Crystal	Space group	System	Functional	Calculated smallest direct gap [eV]
C5H4N2O3S2	P-1, no. 2	-	HSE06+D3(BJ)	3.444
Cd2Be3Te5	I-4m2, no. 119	-	DFT-PBEsol	1.658
Rb2PdS2	Cmc21	-	DD-RSH-CAM	3.503
PTlF6	R-3, no. 148	-	ωB97X	11.96
HfSnS3Se	Cm, no. 8	-	HSE06+D3(BJ)	1.179
KLa2NbO6	C2/m, no. 12	-	hybrid DFT (HSE06)	5.295
arsenous chloride	R-3, no. 148	at p = 6 GPa	evGW0@PBEsol	5.112
Li6PO5I	F-43m	+3% biaxial strain in the (001) plane	QSGW	8.916
ScZrTaO6	P42nm, no. 102	at p = 20 GPa	hybrid DFT (HSE06)	4.900
In2AsPO6	R3m, no. 160	-	hybrid DFT (HSE06)	3.779
Ba4Ta2O9	P63/m	at 8 GPa	optPBE-vdW	4.148
C4H5N3O5	P-1, no. 2	-3.6% equibiaxial strain in (001)	DSH	5.380